Simulation summary

| compound | symmetry | system | theory | remark | result |
|---|---|---|---|---|---|
| Be<sub>2</sub>InGa<sub>3</sub>Sn<sub>2</sub>As<sub>8</sub> | #81 | - | HSE06 with spin-orbit coupling, on the junction's k-mesh | - | theoretical bandgap of the junction crystal including SOC 1.07 eV |
| Ga2Ge2As | I41/amd | (105) surface | r2SCAN | - | surface formation energy 0.72 J/m^2 |
| MnRhTe | F-43m | - | r2SCAN | - | total magnetic moment per atom 1.37 μB per atom |
| BiCuTeSe | R3m | - | PBEsol | - | shear modulus G 18 GPa; Young's modulus of elasticity 48 GPa |
| Sr<sub>3</sub>Hg<sub>3</sub>Sb<sub>4</sub> | #220 | - | r²SCANh | - | ΔE<sub>f</sub> -0.73 eV per atom |
| PtAl<sub>2</sub>V<sub>2</sub>Te<sub>7</sub> | #156 | temperature: 300 | r²SCAN+D4 | without scattering by spins | lattice thermal conductivity along the most conductive direction at 300 K (dispersion-corrected r2SCAN) 17.6 W/(m K); direction-averaged phonon thermal conductivity of the isotopically pure crystal at 300 K from the Boltzmann transport equation with r2SCAN 12.77 W/(m K); phononic thermal conductivity κ<sub>ph</sub> parallel to the crystallographic a axis at 300 K from the BTE at the r2SCAN level 17.61 W/(m K); r2SCAN lattice thermal conductivity κ<sub>L</sub> in the b direction at 300 K from the phonon Boltzmann equation 17.61 W/(m K); r2SCAN BTE lattice thermal conductivity along c at 300 K 0.90 W/(m K) |
| NaMoO<sub>2</sub> | #194 | temperature: 300 | Boltzmann equation in r²SCAN+U | without scattering by spins | r2SCAN+U BTE lattice thermal conductivity κ<sub>lat</sub> at 300 K, averaged over x, y and z 17.66 W/(m K); lattice thermal conductivity along the least conductive direction at 300 K (r2SCAN+U) 7.02 W/(m K); κ<sub>L</sub>,max/κ<sub>L</sub>,min (r2SCAN+U, 300 K) 3.3 |
| LiBO<sub>2</sub> | #4 | - | r²SCAN, on the structure from r²SCAN | - | optical relative permittivity at the r²SCAN level 2.48 |
| NiHf<sub>3</sub>Se<sub>6</sub> | #185 | - | r²SCAN+rVV10, without spin-orbit coupling, averaged at 300 K, over all directions | - | average effective mass of holes 0.37 m₀ |
| GaRh3O6 | R-3 | - | r2SCAN | - | total magnetic moment per atom 0.00 μB per atom |
| Li<sub>8</sub>ZrW<sub>6</sub>N<sub>12</sub> | #162 | - | r2SCAN | - | average sound velocity v<sub>m</sub> 4.30 km/s; longitudinal sound velocity along the fastest direction 7.52 km/s; speed of the slowest acoustic mode in its slowest direction 3.52 km/s; polycrystalline specific acoustic impedance ρv_L 58.8 MRayl; κ<sub>min</sub> (Cahill, 300 K) 1.44 W/(m K) |
| BaBi3O4TeI | Pmn21 | - | r2SCAN | - | calculated density 7.68 g/cc; energy relative to competing phases 12 meV atom⁻¹; cohesion energy 3.83 eV per atom |
| Ta<sub>5</sub>W<sub>2</sub>Mo<sub>2</sub>B<sub>2</sub> | #65 | (131) surface | r2SCAN | - | surface formation energy 3.25 J/m^2 |
| Ta<sub>2</sub>VRe<sub>2</sub> | #139 | (110) surface | r2SCAN | - | surface formation energy 3.21 J/m^2 |
| BaCu<sub>14</sub>O<sub>8</sub> | #22 | - | r²SCAN+U | - | compression modulus 90 GPa |
| Na<sub>5</sub>Ca<sub>3</sub>Pd | #189 | - | r2SCAN | - | calculated density 1.79 g/cc; energy relative to competing phases 54 meV atom⁻¹; cohesion energy 1.88 eV per atom; total DOS at the Fermi energy 0.52 per eV per atom |
| SrLaO<sub>2</sub> | #141 | - | r2SCAN | - | width of the transparency window above the lowest plasmon 0.07 eV; spectral width of the hyperbolic region 0.00 eV; C*<sub>ab</sub> 57; CIE 1976 lightness (L*) 64; a* (CIE 1976 L*a*b*) 40; CIELAB b* 41 |
| Zr<sub>2</sub>B<sub>3</sub> | #63 | - | r2SCAN | - | total magnetic moment per atom 0.00 μB per atom |
| MgAl<sub>2</sub>SiP<sub>4</sub> | #31 | - | r²SCAN+rVV10 | - | ΔE<sub>f</sub> -0.62 eV per atom |
| Sr<sub>4</sub>Hf<sub>3</sub>Si(BO<sub>3</sub>)<sub>8</sub> | #148 | - | r2SCAN | - | total magnetic moment per atom 0.00 μB per atom |
| CdGeP<sub>2</sub> | #33 | bands: hse06, direction: fastest, kelvin: 600, field: 100, length: 50 | ensemble Monte Carlo (on r²SCAN's valleys corrected by HSE06) | with couplings borrowed from higher states | electron v<sub>d</sub> at 100 kV/cm, 600 K 0.28 10⁷ cm/s; average electron energy at 100 kV/cm and 600 K 0.198 eV; average electron velocity over the first 50 nm at 100 kV/cm and 600 K 0.29 10⁷ cm/s; Monte Carlo electron mobility along the field at 600 K 87 cm2/V·s |
| ε-Cu<sub>3</sub>Sb | - | - | r2SCAN | - | calculated density 8.88 g/cc; energy relative to competing phases 101 meV atom⁻¹; cohesion energy 3.46 eV per atom; total DOS at the Fermi energy 0.26 per eV per atom |
| Pb<sub>4</sub>Sn<sub>2</sub>Ta<sub>2</sub>O<sub>13</sub> | #20 | (100) surface | r2SCAN | - | surface formation energy 0.87 J/m^2 |
| SrPt<sub>2</sub>Al | #166 | (0001) surface | PBEsol | - | surface formation energy 1.01 J/m^2 |